compound  case  method  remark  result
gaseous MoO2H2  name: dihydridodioxomolybdenum  ωB97X-D3(BJ)  -  zero-point energy 0.561 eV; lowest harmonic wavenumber 371 cm-1; highest harmonic wavenumber 1974 cm-1
gaseous ZrOCl  name: chlorooxozirconium  ωB97X-D3(BJ)  -  zero-point energy 0.098 eV
gaseous SiBr(OMe)⁺  doublet, cation of: bromo(methoxo)silicon  ωB97X-D3(BJ)  -  zero-point energy 1.198 eV; lowest harmonic wavenumber 55 cm-1; highest harmonic wavenumber 3221 cm-1
gaseous Cu(acac)(PF3)⁺  doublet, cation of: (acetylacetonato)(trifluorophosphine)copper  ωB97X-D3(BJ)  -  zero-point energy 3.317 eV
gaseous SnMeCl3⁺  doublet, cation of: trichloro(methyl)tin  ωB97X-D3(BJ)  -  zero-point energy 1.032 eV; lowest harmonic wavenumber 83 cm-1; highest harmonic wavenumber 3251 cm-1
gaseous TiF3Cl⁺  doublet, cation of: chlorotrifluorotitanium  ωB97X-D3(BJ)  -  zero-point energy 0.222 eV; lowest harmonic wavenumber 61 cm-1; highest harmonic wavenumber 894 cm-1
gaseous BClBr⁻  singlet, anion of: bromochloroboron  ωB97X-D3(BJ)  -  zero-point energy 0.072 eV
gaseous SiCl2(OSiMe3)⁺  singlet, cation of: dichloro(trimethylsiloxo)silicon  ωB97X-D3(BJ)  -  zero-point energy 3.299 eV
gaseous Si(NEt2)(OMe)3⁺  doublet, cation of: (diethylamino)trimethoxysilane  ωB97X-D3(BJ)  -  zero-point energy 7.357 eV
gaseous S(OH)(OEt)⁺  doublet, cation of: ethoxo(hydroxo)sulfur  ωB97X-D3(BJ)  -  zero-point energy 2.333 eV
gaseous RuBr2(CO)4⁻  doublet, in loosely held pieces, anion of: dibromotetracarbonylruthenium  ωB97X-D3(BJ)  -  zero-point energy 0.872 eV
gaseous OF2  name: oxygen difluoride  ωB97X-D3(BJ)  -  zero-point energy 0.158 eV
gaseous SiO(OH)2⁻  doublet, anion of: dihydroxooxosilicon  ωB97X-D3(BJ)  -  zero-point energy 0.836 eV; lowest harmonic wavenumber 130 cm-1; highest harmonic wavenumber 3879 cm-1
gaseous BH3(thf)⁻  doublet, in loosely held pieces, anion of: trihydrido(tetrahydrofuran)boron  ωB97X-D3(BJ)  the ion is at best metastable  zero-point energy 3.889 eV
gaseous Ir(acac)(chd)  name: (acetylacetonato)(1,3-cyclohexadiene)iridium  ωB97X-D3(BJ)  -  zero-point energy 6.553 eV
gaseous Ta(SH)4⁺  singlet, cation of: tetrakis(sulfanyl)tantalum  ωB97X-D3(BJ)  -  zero-point energy 0.998 eV
gaseous AlF3  name: aluminium trifluoride  ωB97X-D3(BJ)  -  zero-point energy 0.210 eV
gaseous MoEtCl3⁻  quartet, anion of: trichloro(ethyl)molybdenum  ωB97X-D3(BJ)  -  zero-point energy 1.831 eV
gaseous Si(NMe2)2(OEt)⁺  singlet, cation of: bis(dimethylamido)(ethoxo)silicon  ωB97X-D3(BJ)  -  zero-point energy 6.568 eV
gaseous Ir(SiH3)(CO)4⁻  doublet, anion of: tetracarbonyl(silyl)iridium  ωB97X-D3(BJ)  -  zero-point energy 1.529 eV
gaseous Fe(chd)(CO)2⁺  doublet, cation of: dicarbonyl(1,3-cyclohexadiene)iron  ωB97X-D3(BJ)  -  zero-point energy 3.889 eV
gaseous Ru(NH3)⁻  quartet, in loosely held pieces, anion of: ammineruthenium  ωB97X-D3(BJ)  -  zero-point energy 0.948 eV; lowest harmonic wavenumber 54 cm-1; highest harmonic wavenumber 3554 cm-1
gaseous RhCp(C2H4)⁺  doublet, cation of: (cyclopentadienyl)(ethylene)rhodium  ωB97X-D3(BJ)  -  zero-point energy 3.785 eV
gaseous SnCl(NMe2)2⁺  singlet, cation of: chlorobis(dimethylamido)tin  ωB97X-D3(BJ)  a ground state's spin is unsure  zero-point energy 4.540 eV
gaseous BH(OEt)⁺  singlet, cation of: ethoxohydridoboron  ωB97X-D3(BJ)  -  zero-point energy 2.253 eV
gaseous CF3OO⁻  singlet, anion of: trifluoromethylperoxyl radical  ωB97X-D3(BJ)  -  zero-point energy 0.524 eV; lowest harmonic wavenumber 143 cm-1; highest harmonic wavenumber 1369 cm-1
gaseous SbOBr3⁻  doublet, anion of: tribromooxoantimony  ωB97X-D3(BJ)  -  zero-point energy 0.118 eV; lowest harmonic wavenumber 20 cm-1; highest harmonic wavenumber 851 cm-1
gaseous SeH(OEt)⁻  doublet, anion of: ethoxohydridoselenium  ωB97X-D3(BJ)  -  zero-point energy 2.027 eV
gaseous SiH2FCl⁺  doublet, cation of: chlorofluorosilane  ωB97X-D3(BJ)  -  zero-point energy 0.507 eV; lowest harmonic wavenumber 229 cm-1; highest harmonic wavenumber 2352 cm-1
gaseous GaMe3(SMe2)⁺  doublet, cation of: (dimethyl sulfide)trimethylgallium  ωB97X-D3(BJ)  -  zero-point energy 5.014 eV
gaseous RuCl3Br⁺  doublet, cation of: bromotrichlororuthenium  ωB97X-D3(BJ)  -  zero-point energy 0.140 eV; lowest harmonic wavenumber 41 cm-1; highest harmonic wavenumber 510 cm-1
gaseous RuHCl⁻  quartet, anion of: chlorohydridoruthenium  ωB97X-D3(BJ)  -  zero-point energy 0.148 eV